r²SCAN predicts that cubic Ni4 Sn1 Zr1 (F-43m) has a number of 4d electrons per zirconium atom in filled states of 3.2, a mean energy of the filled zirconium 4d states measured from the Fermi level of -2.98 eV, a number of 3d electrons per nickel atom in filled states of 8.8, a mean energy of the filled nickel 3d states measured from the Fermi level of -2.05 eV, a number of 5s electrons per tin atom in filled states of 1.4 and a mean energy of the filled tin 5s states measured from the Fermi level of -8.69 eV.

r²SCAN gives orthorhombic Er1 Ge1 Mn1 (Pnma) a number of 4p electrons per germanium atom in filled states of 3.4 and a mean energy of the filled germanium 4p states measured from the Fermi level of -2.81 eV.

r²SCAN gives La2MgIn9 (P4/mmm) a number of 5p electrons per indium atom in filled states of 1.9 and a mean energy of the filled indium 5p states measured from the Fermi level of -2.92 eV.

r²SCAN predicts that CaZrMn4Si4 (P4/mmm) has a number of 4d electrons per zirconium atom in filled states of 3.1, a mean energy of the filled zirconium 4d states measured from the Fermi level of -2.33 eV, a number of 3d electrons per manganese atom in filled states of 5.9, a mean energy of the filled manganese 3d states measured from the Fermi level of -2.17 eV, a number of 3p electrons per silicon atom in filled states of 3.2 and a mean energy of the filled silicon 3p states measured from the Fermi level of -3.38 eV.

r²SCAN predicts that tetragonal Pd5 Sn1 Te1 (P4/mmm) has a number of 4d electrons per palladium atom in filled states of 9.3, a mean energy of the filled palladium 4d states measured from the Fermi level of -3.13 eV, a number of 5s electrons per tin atom in filled states of 1.4, a mean energy of the filled tin 5s states measured from the Fermi level of -8.28 eV, a number of 5p electrons per tin atom in filled states of 2.6 and a mean energy of the filled tin 5p states measured from the Fermi level of -4.21 eV.

r²SCAN gives monoclinic Ru2 S3 Se1 (P21) a number of 4d electrons per ruthenium atom in filled states of 7.1, an occupied Ru 4d band center relative to the valence band maximum of -1.71 eV, a number of 4p electrons per selenium atom in filled states of 4.1, an occupied Se 4p band center relative to the valence band maximum of -4.07 eV, a number of 3p electrons per sulfur atom in filled states of 4.2 and an occupied S 3p band center relative to the valence band maximum of -4.34 eV.

r2SCAN+rVV10 predicts that Ba2ZnAs2 (Cmc21) has a number of 4p electrons per arsenic atom in filled states of 4.8 and an occupied As 4p band center relative to the valence band maximum of -1.74 eV.

r²SCAN predicts that monoclinic Co4 Mn1 Sn6 (Cm) has a number of 5p electrons per tin atom in filled states of 2.7 and a mean energy of the filled tin 5p states measured from the Fermi level of -3.89 eV.

r²SCAN gives Ba2SrSbO6 (Fm-3m) a number of 2p electrons per oxygen atom in filled states of 5.2 and a mean energy of the filled oxygen 2p states measured from the Fermi level of -1.52 eV.

r²SCAN predicts that rhombohedral Ba4 Ir3 O12 Zn1 (R-3m) has a number of 5p electrons per barium atom in filled states of 5.9, a mean energy of the filled barium 5p states measured from the Fermi level of -12.07 eV, a number of 3d electrons per zinc atom in filled states of 9.9, a mean energy of the filled zinc 3d states measured from the Fermi level of -5.84 eV, a number of 5d electrons per iridium atom in filled states of 6.5 and a mean energy of the filled iridium 5d states measured from the Fermi level of -4.56 eV.

r²SCAN gives La3Pd6Sn5 (Pmmn) a number of 5d electrons per lanthanum atom in filled states of 2.1, a mean energy of the filled lanthanum 5d states measured from the Fermi level of -2.43 eV, a number of 4f electrons per lanthanum atom in filled states of 0.2, a mean energy of the filled lanthanum 4f states measured from the Fermi level of -1.86 eV, a number of 4d electrons per palladium atom in filled states of 9.3 and a mean energy of the filled palladium 4d states measured from the Fermi level of -3.09 eV.

r2SCAN+rVV10 predicts that tetragonal Al1 Cl4 Sb1 Se1 (I-4) has a number of 3p electrons per aluminum atom in filled states of 1.5, a number of 5s electrons per antimony atom in filled states of 1.9, an occupied Sb 5s band center relative to the valence band maximum of -7.37 eV, a number of 5p electrons per antimony atom in filled states of 2.3, a number of 4p electrons per selenium atom in filled states of 4.3 and an occupied Se 4p band center relative to the valence band maximum of -1.82 eV.

r²SCAN gives trigonal As1 Cs1 O8 V2 (P-3) a number of 5p electrons per cesium atom in filled states of 6.0, an occupied Cs 5p band center relative to the valence band maximum of -5.29 eV, a number of 3d electrons per vanadium atom in filled states of 2.9, an occupied V 3d band center relative to the valence band maximum of -2.86 eV, a number of 4s electrons per arsenic atom in filled states of 0.6 and an occupied As 4s band center relative to the valence band maximum of -9.20 eV.

r²SCAN predicts that Na3AlV2O8 (P-3m1) has a number of 3p electrons per aluminum atom in filled states of 0.6, an occupied Al 3p band center relative to the valence band maximum of -4.28 eV, a number of 3d electrons per vanadium atom in filled states of 3.0, an occupied V 3d band center relative to the valence band maximum of -3.25 eV, a number of 2p electrons per oxygen atom in filled states of 4.9 and an occupied O 2p band center relative to the valence band maximum of -2.21 eV.

r²SCAN gives monoclinic Ba1 Ir1 Y3 (P21/m) a number of 5p electrons per barium atom in filled states of 5.9, a mean energy of the filled barium 5p states measured from the Fermi level of -14.15 eV, a number of 4d electrons per yttrium atom in filled states of 2.0, a mean energy of the filled yttrium 4d states measured from the Fermi level of -1.60 eV, a number of 5d electrons per iridium atom in filled states of 8.1 and a mean energy of the filled iridium 5d states measured from the Fermi level of -2.76 eV.

r²SCAN predicts that triclinic F6 Ge1 Sn2 (P-1) has a number of 5s electrons per tin atom in filled states of 1.7, an occupied Sn 5s band center relative to the valence band maximum of -3.28 eV, a number of 5p electrons per tin atom in filled states of 0.9, an occupied Sn 5p band center relative to the valence band maximum of -3.44 eV, a number of 4s electrons per germanium atom in filled states of 1.6 and an occupied Ge 4s band center relative to the valence band maximum of -4.28 eV.

r²SCAN predicts that monoclinic La6 N1 Pd2 Pt1 (P21/c) has a number of 5d electrons per platinum atom in filled states of 8.9, a mean energy of the filled platinum 5d states measured from the Fermi level of -3.88 eV, a number of 2p electrons per nitrogen atom in filled states of 3.9 and a mean energy of the filled nitrogen 2p states measured from the Fermi level of -3.02 eV.

r2SCAN+rVV10 gives tetragonal Ag2 Cd1 Cl4 (I-42m) a number of 4d electrons per silver atom in filled states of 9.9, an occupied Ag 4d band center relative to the valence band maximum of -1.77 eV, a number of 4d electrons per cadmium atom in filled states of 10, an occupied Cd 4d band center relative to the valence band maximum of -7.64 eV, a number of 3p electrons per chlorine atom in filled states of 5.6 and an occupied Cl 3p band center relative to the valence band maximum of -2.68 eV.

r²SCAN predicts that orthorhombic Ga2 In1 Sc8 (Immm) has a number of 3d electrons per scandium atom in filled states of 1.8, a mean energy of the filled scandium 3d states measured from the Fermi level of -1.13 eV, a number of 5s electrons per indium atom in filled states of 1.2, a mean energy of the filled indium 5s states measured from the Fermi level of -6.03 eV, a number of 5p electrons per indium atom in filled states of 3.0 and a mean energy of the filled indium 5p states measured from the Fermi level of -1.97 eV.

r²SCAN gives orthorhombic Co1 Cu1 S4 Si1 (Imma) a number of 3d electrons per copper atom in filled states of 9.7, an occupied Cu 3d band center relative to the valence band maximum of -2.31 eV, a number of 3d electrons per cobalt atom in filled states of 7.7, an occupied Co 3d band center relative to the valence band maximum of -2.09 eV, a number of 3p electrons per silicon atom in filled states of 2.2 and a number of 3p electrons per sulfur atom in filled states of 4.6.

r²SCAN predicts that rhombohedral As1 Bi1 Zr2 (R-3m) has a number of 4d electrons per zirconium atom in filled states of 3.1, a mean energy of the filled zirconium 4d states measured from the Fermi level of -2.62 eV, a number of 6s electrons per bismuth atom in filled states of 1.6, a mean energy of the filled bismuth 6s states measured from the Fermi level of -11.26 eV, a number of 6p electrons per bismuth atom in filled states of 3.7 and a mean energy of the filled bismuth 6p states measured from the Fermi level of -2.81 eV.

r²SCAN gives tetragonal La1 Mg1 Pd1 Si2 (I-4m2) a number of 5d electrons per lanthanum atom in filled states of 2.3, a mean energy of the filled lanthanum 5d states measured from the Fermi level of -2.52 eV, a number of 4f electrons per lanthanum atom in filled states of 0.2, a mean energy of the filled lanthanum 4f states measured from the Fermi level of -1.89 eV, a number of 4d electrons per palladium atom in filled states of 9.3 and a mean energy of the filled palladium 4d states measured from the Fermi level of -3.45 eV.

r2SCAN+rVV10 gives triclinic C13H14BrNO (P-1) a number of 2p electrons per carbon atom in filled states of 2.8, an occupied C 2p band center relative to the valence band maximum of -5.20 eV, a number of 1s electrons per hydrogen atom in filled states of 0.7, an occupied H 1s band center relative to the valence band maximum of -5.83 eV, a number of 2p electrons per oxygen atom in filled states of 4.7 and an occupied O 2p band center relative to the valence band maximum of -3.10 eV.

r²SCAN predicts that monoclinic Na2 S2 Zn1 (P21/c) has a number of 3d electrons per zinc atom in filled states of 10, an occupied Zn 3d band center relative to the valence band maximum of -5.95 eV, a number of 3p electrons per sulfur atom in filled states of 5.3 and an occupied S 3p band center relative to the valence band maximum of -1.49 eV.